InPt4Gd (#216), (001) biaxial strain, ε∥ = +1.5%, ε⊥ = 0 by DFT-PBEsol => mean distance to the nearest neighbour 2.834 Å, shortest distance from Gd to its first shell of neighbours 3.144 Å, longest distance from Gd to its first shell of neighbours 3.304 Å